Simulation summary

We ran PBEsol on UZrC2 [R-3m, rhombohedral] and found that its density is 10.70 g/cm³, its energy above competing phases is 21 meV/atom and its states at Fermi level is 0.69 per eV per atom.
We ran r²SCAN on Bi3Nb12VO36 [P1] and found that its density is 5.88 g/cm³, its energy above competing phases is 33 meV/atom and its cohesive energy is 6.32 eV/atom.
We ran r2SCAN+rVV10 on Y2AgSe [Cmcm, orthorhombic] and found that its density is 6.25 g/cm³, its energy above competing phases is -6 meV/atom, its cohesive energy is 4.83 eV/atom and its states at Fermi level is 0.50 per eV per atom.
We ran r²SCAN on wurtz-stannite Ag2HgGeS4 [Pmn21] and found that its density is 5.54 g/cm³, its energy above competing phases is -6 meV/atom and its cohesive energy is 3.02 eV/atom. Experiment gives Ag2HgGeS4 (orthorhombic) a density of 5.629 g/cm³ (calculated from X-ray cell).
We ran r2SCAN+rVV10 on NbS2 [P63/mmc, hexagonal] and found that its density is 4.49 g/cm³, its energy above competing phases is 18 meV/atom, its cohesive energy is 5.52 eV/atom and its states at Fermi level is 0.48 per eV per atom. Measurements on NbS2 (phase not stated) find a cohesive energy of 5.68 eV per atom. Measurements on NbS2 (rhombohedral, R3m) find a density of 4.4 g/cm³ (298 K).
When Sc3PS2 [Immm, orthorhombic] is calculated with r²SCAN, the density is 3.52 g/cm³, the energy above competing phases is -5 meV/atom, the cohesive energy is 5.58 eV/atom and the states at Fermi level is 0.42 per eV per atom.
We ran r²SCAN on MgScAlO4 [P2/m, monoclinic] and found that its density is 3.54 g/cm³ and its cohesive energy is 6.35 eV/atom.
We ran r²SCAN on CaIrO3 [Cmcm] and found that its density is 8.24 g/cm³, its energy above competing phases is -2 meV/atom, its cohesive energy is 5.45 eV/atom and its states at Fermi level is 0.24 per eV per atom.
We ran r²SCAN on Ag3SbO4 [P4122, tetragonal] and found that its density is 7.58 g/cm³, its energy above competing phases is 6 meV/atom and its cohesive energy is 3.59 eV/atom.
We ran r²SCAN on CeCr2Al20 [Fd-3m, cubic] and found that its density is 3.50 g/cm³, its energy above competing phases is -15 meV/atom, its cohesive energy is 3.76 eV/atom and its states at Fermi level is 0.46 per eV per atom.
We ran r²SCAN on CuHf23N12 [Pmm2, orthorhombic] (non-spin-polarized) and found that its density is 13.12 g/cm³, its cohesive energy is 7.02 eV/atom and its states at Fermi level is 0.378 per eV per atom.
When Na2CdSnS4 [I-42m, tetragonal] is calculated with r2SCAN+rVV10, the density is 3.20 g/cm³ and the cohesive energy is 3.33 eV/atom.
We ran r2SCAN+U+rVV10 on EuGdCuO4 [I4mm, tetragonal] and found that its density is 8.16 g/cm³ and its energy above competing phases is -1 meV/atom.
When Li2HgSiSe4 [I-42m, tetragonal] is calculated with r2SCAN+rVV10, the density is 4.92 g/cm³, the energy above competing phases is -10 meV/atom and the cohesive energy is 3.28 eV/atom.
When NaBa4Sb3O12 [Im-3m, cubic] is calculated with r²SCAN, the density is 6.56 g/cm³, the energy above competing phases is -49 meV/atom and the cohesive energy is 4.92 eV/atom. Experiment gives it a density of 6.65 g/cm³ (cubic).
When breyite (CaSiO3) [P-1] is calculated with r2SCAN+rVV10, the density is 3.13 g/cm³, the energy above competing phases is 8 meV/atom and the cohesive energy is 6.41 eV/atom. As measured, it has a density of 2.91 g/cm³ (wollastonite, triclinic, approximate, natural mineral).
We ran r²SCAN on Bi15Sc16TaS48 [R3] and found that its density is 4.87 g/cm³, its energy above competing phases is 62 meV/atom and its cohesive energy is 4.38 eV/atom.
When Ba15VGe16Si16 [P1, triclinic] is calculated with r²SCAN, the density is 4.91 g/cm³, the energy above competing phases is 120 meV/atom and the cohesive energy is 4.01 eV/atom.
We ran r2SCAN+rVV10 on PtMo7Se16 [P1, triclinic] and found that its density is 6.98 g/cm³, its energy above competing phases is 115 meV/atom and its cohesive energy is 4.41 eV/atom.
We ran r²SCAN on Sc2SiS [I41/amd, tetragonal] and found that its density is 3.25 g/cm³, its energy above competing phases is 62 meV/atom, its cohesive energy is 5.36 eV/atom and its states at Fermi level is 0.18 per eV per atom.
When Mg3TaIr4 [P4/mmm, tetragonal] is calculated with r²SCAN, the density is 14.16 g/cm³, the energy above competing phases is -30 meV/atom, the cohesive energy is 5.82 eV/atom and the states at Fermi level is 0.22 per eV per atom.
When ScW12Mo11O48 [Cmmm, orthorhombic] is calculated with r2SCAN+U, the density is 7.98 g/cm³ and the energy above competing phases is 0 meV/atom.
When Sc3Si [Pm-3m, cubic] is calculated with r²SCAN, the density is 3.32 g/cm³, the energy above competing phases is 152 meV/atom, the cohesive energy is 4.58 eV/atom and the states at Fermi level is 0.60 per eV per atom.
When ZrW17Se36 [P-6m2, hexagonal] is calculated with r2SCAN+rVV10, the density is 8.95 g/cm³, the energy above competing phases is 30 meV/atom, the cohesive energy is 5.19 eV/atom and the states at Fermi level is 0.20 per eV per atom.